Computed values

With r2SCAN+rVV10, we obtain for a free-standing (111) film of 6 cation layers cut from polar orthorhombic (Pca21) HfO2 (polar axis c, 1×2 cell, with 2 × (OH⁻ added on the positive face and H⁺ added on the negative face) per 90 Å² cell) (remark: not checked against measurements) a ratio of mid-film to bulk polar displacement along the bulk polar direction of 103 %, a magnitude of the in-plane cation off-centering relative to the anions at the slab center of 0.234 angstrom and a polar displacement Δz (cation minus anion) in the central layers of the slab, toward the positive surface of 0.180 angstrom.
With r2SCAN+rVV10, we obtain for a freestanding ZrO2 membrane with (011) faces and 8 cation layers, derived from the polar oIII polymorph (Pca2_1) (P_s along c, 1 × (F⁻ on the + face, H⁺ on the − face) adsorbed per cell of area 38 Å²) (remark: not checked against measurements) a ratio of mid-film to bulk polar displacement along the bulk polar direction of 106 %, a magnitude of the in-plane cation off-centering relative to the anions at the slab center of 0.217 angstrom and a polar displacement Δz (cation minus anion) in the central layers of the slab, toward the positive surface of 0.218 angstrom.
Calculations on a freestanding Hf0.5Zr0.5O2 membrane with (110) faces and 8 cation layers, derived from the polar oIII polymorph (Pca2_1) (polar axis along c, alternating Hf and Zr planes, 3 NH3 adsorbed per 37 Å² surface cell on each side) with r2SCAN+rVV10 (remark: not checked against measurements) yield a ratio of mid-film to bulk polar displacement along the bulk polar direction of 94 %, a magnitude of the in-plane cation off-centering relative to the anions at the slab center of 0.272 angstrom and an unsigned cation–anion polar displacement along the film normal at mid-thickness of 0.000 angstrom.
With r2SCAN+rVV10, we obtain for a freestanding (11-20)-oriented film of wurtzite AlN (P63mc, 10 cation layers thick) (unpassivated) (remark: not checked against measurements) a ratio of mid-film to bulk polar displacement along the bulk polar direction of 100 %, a magnitude of the in-plane cation off-centering relative to the anions at the slab center of 0.586 angstrom and an unsigned cation–anion polar displacement along the film normal at mid-thickness of 0.000 angstrom.
Calculations on a freestanding (11-20)-oriented film of wurtzite GaN (P63mc, 10 cation layers thick) (with 1 adsorbed HF per face in a 29 Å² surface unit cell) with r2SCAN+rVV10 (remark: not checked against measurements) yield a ratio of mid-film to bulk polar displacement along the bulk polar direction of 100 %, a magnitude of the in-plane cation off-centering relative to the anions at the slab center of 0.640 angstrom and an unsigned cation–anion polar displacement along the film normal at mid-thickness of 0.000 angstrom.